Simulation summary

compound & space group & functional & result \\
\hline
La2SnBi5 & Cmmm, No. 65 & r²SCAN+rVV10 & ΔHf -0.62 eV per atom \\
Hf2Si & P63/mmc, No. 194 & DFT (r2SCAN) & real part ε1 of the complex permittivity for 633 nm light 2.8; dielectric loss factor ε″ at 633 nm wavelength 20 \\
MgRhAl4 & Pmma & DFT (r2SCAN) & color coordinate L* 83; CIELAB red-green coordinate a* 0.00; b* (CIELAB color) -3; CIELAB chroma C* 3 \\
Sc3TiCo8 & R3m & DFT (r2SCAN) & Sc 3d orbital occupancy per atom 2.0; centroid of the occupied Sc 3d PDOS (EF = 0) -2.29 eV; Ti 3d orbital occupancy per atom 2.9; centroid of the occupied Ti 3d PDOS (EF = 0) -2.09 eV; Co 3d orbital occupancy per atom 7.8; centroid of the occupied Co 3d PDOS (EF = 0) -2.53 eV \\
Mn2FePd8 & C2/m, No. 12 & DFT (r2SCAN) & maximum local spin magnetic moment μ_spin within a sphere 4.13 μ_B \\
Cs3CaZn2F9 & P-3m1, No. 164 & DFT (r2SCAN) & energy offset between the first and second valence bands 0.00 eV \\
RbNa2NbO4 & I-42m, No. 121 & DFT (r2SCAN) & conduction-band density-of-states effective mass 0.67 mₑ; effective density of states at the conduction band edge at 300 K 1.4e+19 cm⁻³; energy separation to the next conduction band 1.43 eV; effective hole mass 8.0 mₑ; density of states effective mass of holes 20 mₑ; effective density of states in the valence band at 300 K 2.2e+21 cm⁻³ \\
V4WRu5 & P4/mmm, No. 123 & DFT (r2SCAN) & unscreened Drude plasma frequency ħω_p 4.57 eV; lowest of the three principal unscreened plasma energies 2.95 eV; lowest plasmon energy 10.68 eV; absorptance averaged over the solar spectrum in the opaque limit 36 %; light transmittance τv of a 10 nm layer 11 %; width of the energy range where the principal components of Re ε differ in sign 0.00 eV \\